First-principles data

* beta-Si$_3$N$_4$, defect pair of a N vacancy and a Si vacancy, charge +1, spin 1, on the N site with 3 Si at a mean 1.73 Å, about C1 symmetry: DD-PBE0 on HSE06 geometries total nitrogen spin population 1.96 electrons, total silicon spin population 0.04 electrons
* sinoite (Si$_2$N$_2$O), N vacancy, charge -2, spin 1/2, about C1 symmetry: PBEsol on HSE06 geometries total nitrogen spin population 0.22 electrons, total oxygen spin population 0.12 electrons, total silicon spin population 0.67 electrons